Within r2SCAN with HSE06 band edges, Y on Zr's site in ZrO2 (Pca21) is found to have an emission bandwidth at 300 K for electron capture by a center of charge 0 of 0.64 eV. Within r2SCAN+rVV10 with HSE06 band edges, O_Te in pyrite-type magnesium ditelluride is found to have a charge-state transition level (0/-1) referenced to the VBM of 0.39 eV, a charge-state transition level (0/-1) under the CBM of 1.43 eV, a charge-state transition level (-1/-2) referenced to the VBM of 0.88 eV and a charge-state transition level (-1/-2) under the CBM of 0.94 eV. Within r2SCAN with HSE06 band edges, Fe_Mg in 1:2 ordered perovskite barium magnesium tantalate (remark: further charges may be stable) is found to have an emission FWHM at 300 K for hole capture in charge state 0 of 0.64 eV. Within r2SCAN with HSE06 band edges, Vac_Li in rhombohedral lithium hexafluoroantimonate (R-3, #148) (remark: further charges may be stable) is found to have a no-phonon line energy for electron trapping by the defect in charge state 0 of 4.90 eV, a relaxation energy for electron capture in charge state 0 of 2.21 eV, an average phonon energy for electron capture in charge state 0 of 45 meV, a HR factor S, lower limit (e⁻ capture, charge state 0) of 48.8, a classical barrier for nonradiative electron capture in the 0 charge state of 0.81 eV and a PL band maximum ħω_max for radiative capture of a CBM electron in charge state 0 of 2.68 eV.